Compound	Space group	Case	Theory	Remark	Result
InNbTaC	#164	-	MGGAC	-	DOS within ~0.2 eV of E_F 0.393 states/eV per atom
C18H10Cl2O2S2	P-1	at 4 GPa	LDA	doubtful	average electron effective mass 4.26 m0